DFT results

With optB88-vdW//r2SCAN+rVV10, we obtain for the reaction CoCp(CO)2 → Co(C5H5)(CO)* + CO (CoCp(CO)2 = dicarbonyl(cyclopentadienyl)cobalt) on TiN(111) with a full monolayer of O at the next-layer N lattice sites and 1/3 ML H bonded to O (0.93 nm² periodic slab model) (remark: not checked against measurements) a reaction energy including product desorption, relative to the separated reactants of 0.99 eV.
Calculations on the reaction O-H* + HfCl4 → O-HfCl3* + HCl at a full inhibitor layer of (dimethylamino)trimethylsilane (bound by SiMe3(NMe2) + H* → SiC3H9* + C2H7N; 2.5 per nm²) on hydroxylated α-cristobalite SiO2(101) (4.9 single silanols/nm²) (1.63 nm² periodic slab model) with r2SCAN+rVV10 (remark: not checked against measurements) yield a reaction energy to the adsorbed products, relative to the separated reactants of 0.29 eV and a reaction energy including product desorption, relative to the separated reactants of 0.54 eV.
Calculations on the reaction Si2H6 → SiH2(SiH3)* + H* on amorphous HfO2 with 6.7 OH/nm² (1.19 nm² periodic slab model) with optB88-vdW//r2SCAN+rVV10 (remark: not checked against measurements; one patch of a glass that a learned potential made; other bonds change too) yield a reaction energy from the separated reactants to the adsorbed products, with the surface annealed of -0.02 eV.
Calculations on the reaction [C6H6N]* + Si(OH)(OtBu)3 → OH* + [C6H6N]Si(OtBu)3* (Si(OH)(OtBu)3 = tris(tert-butoxy)(hydroxy)silane) at a full inhibitor layer of aniline (bound by aniline → C6H6N* + ½ H2; 1.9 per nm²) on pristine Ru(0001) (1.57 nm² periodic slab model) with r2SCAN+rVV10 (remark: not checked against measurements) yield a reaction energy to the adsorbed products, relative to the separated reactants of -0.75 eV.
With rev-vdW-DF2//r2SCAN+rVV10, we obtain for the reaction Ru(EtCp)2 → C14H17Ru* + H* (by C-H scission; Ru(EtCp)2 = bis(ethylcyclopentadienyl)ruthenium) at a full inhibitor layer of p-toluidine (bound by toluidine → C7H8N* + ½ H2; 4.0 per nm²), less one molecule per cell, on pristine Cu(111) (1.48 nm² periodic slab model) (remark: not checked against measurements; the inhibitors move aside, over an unknown barrier) a reaction energy to the adsorbed products, relative to the separated reactants of -0.04 eV.
With optB88-vdW//r2SCAN+rVV10, we obtain for the reaction [C4H9S]* + AlMe3 → Me* + [C4H9S]AlMe2 (AlMe3 = trimethylaluminium) at a full inhibitor layer of butanethiol (bound by BuSH → C4H9S* + ½ H2; 6.1 per nm²) on pristine W(110) (1.48 nm² periodic slab model) (remark: not checked against measurements) a reaction energy to the adsorbed products, relative to the separated reactants of 2.26 eV.